Simulation summary

Mo3Os2SiC [Fd-3m]
functional: GGA-PBEsol
calculated density: 12.90 g/cm^3
formation energy with respect to competing phases: 91 meV/atom
N(EF): 0.64 per eV per atom

SiNCl [Pca21]
functional: r²SCAN
shear modulus G: 24 GPa
E-modulus: 56 GPa

Be5Zn7Si6O24 [No. 1]
functional: G0W0 from r2SCAN
offset of the lowest direct bandgap above the fundamental bandgap in one-shot GW before excitonic corrections: 0.00 eV

RuLaF7 [No. 2]
functional: r2SCAN+rVV10
remark: the magnetic order is undecided
highest magnetic moment on any atom: 1.13 μ_B
μ0M: 0.00 T
energy gain of the FM state over the most stable alternative spin configuration: 0.0 meV per magnetic atom

Fe2CrP3 [No. 62], double counting: fixed, bands: pbesol, kelvin: 600
functional: PBEsol+DMFT at 600 K with a fixed double counting
proportion of states on the magnetic ions at the poorer edge of the DMFT band gap, defined as 0 if the gap is absent or set by a broad band: 0.00 %

Ni2CoZrP [No. 25]
functional: r2SCAN+rVV10
remark: the magnetic order is undecided
highest magnetic moment on any atom: 2.13 μ_B
μ0M: 0.46 T
modulus of the electron spin polarization P(EF): 33 %
energy gain of the FM state over the most stable alternative spin configuration: 0.0 meV per magnetic atom

Au2O2F6 [No. 88]
functional: r2SCAN+rVV10
remark: without spin-orbit coupling
theoretical band gap: 0.00 eV

AgSbTeS [No. 62]
functional: vdW-DF3-opt2
formation energy per atom: -0.11 eV per atom

In(NO2)3 [R-3]
functional: r²SCAN
volume per atom: 14.1 A^3/atom

Rh6MnMo [No. 187], (10-11) slab
functional: r2SCAN+rVV10
surface energy γ: 3.03 J/m2

AuVSe3 [P-1]
functional: r2SCAN+rVV10
volume per atom: 24.9 A^3/atom

Fe2SiO5 [No. 141]
functional: r2SCAN+U
maximal altermagnetic spin-splitting energy: 0.55 eV
mean altermagnetic band splitting: 0.103 eV
energy of the lowest non-altermagnetic order relative to the lowest altermagnetic order: 14.6 meV per magnetic atom

Al9Mn4 [No. 194]
functional: r²SCAN
formation energy per atom: -0.18 eV per atom

Fe2Zn3Ba4Si3O16 [No. 1]
functional: r²SCAN
shear modulus G: 33 GPa
E-modulus: 87 GPa

GaMn4V3 [No. 229]
functional: r²SCAN
calculated density: 6.81 g/cm^3
formation energy with respect to competing phases: -2 meV/atom
cohesive energy Ec: 3.99 eV per atom
N(EF): 0.36 per eV per atom

Cr2Si [No. 140]
functional: r²SCAN
volume per atom: 13.3 A^3/atom

SnOS [No. 10]
functional: r2SCAN+rVV10
formation energy per atom: -1.17 eV per atom

MnFeSe2I [R3m]
functional: r2SCAN+rVV10
calculated density: 5.12 g/cm^3
formation energy with respect to competing phases: 55 meV/atom
cohesive energy Ec: 3.62 eV per atom

FeCuGa [P63/mmc], (0001) surface
functional: r²SCAN
surface energy γ: 1.59 J/m2

Sr2Mg3S5 [R-3m]
functional: r²SCAN
formation energy per atom: -1.91 eV per atom

Hf6Ti20FeC27 [Fm-3m]
functional: r²SCAN
shear modulus G: 191 GPa
E-modulus: 459 GPa

Sc2InN2 [Immm]
functional: r²SCAN
calculated density: 4.67 g/cm^3
formation energy with respect to competing phases: 356 meV/atom
cohesive energy Ec: 5.39 eV per atom
N(EF): 0.18 per eV per atom

PdVGe [No. 62]
functional: GGA-PBEsol
formation energy per atom: -0.37 eV per atom

Na2TeI6 [No. 163]
functional: r2SCAN+rVV10
magnetic moment per atom: 0.00 μ_B/atom

Nb3MnP4 [Pnnm]
functional: r2SCAN+rVV10
magnetic moment per atom: 0.00 μ_B/atom

PtWCl6 [P-1]
functional: r2SCAN+rVV10
theoretical lowest direct bandgap: 0.37 eV

TaSnGaO6 [No. 2]
functional: r2SCAN+rVV10
calculated density: 7.80 g/cm^3
formation energy with respect to competing phases: 9 meV/atom
cohesive energy Ec: 6.02 eV per atom

U3Si [P42/mmc], no spin
functional: r²SCAN
formation energy per atom: 0.04 eV per atom
measured: U3Si (I4/mcm): formation enthalpy = -22 kcal/mol (298 K)

NiV2O5 [P-1]
functional: r2SCAN+U
formation energy with respect to competing phases: 20 meV/atom

ZnAgBaO3 [No. 63]
functional: r²SCAN
formation energy per atom: -1.59 eV per atom

ordered CuSn1.5Si0.5N2 [No. 4]
functional: r2SCAN+rVV10
calculated density: 5.25 g/cm^3
formation energy with respect to competing phases: 129 meV/atom
cohesive energy Ec: 4.47 eV per atom
N(EF): 0.19 per eV per atom

Sn3O5Te [P21]
functional: r2SCAN+rVV10
formation energy per atom: -1.62 eV per atom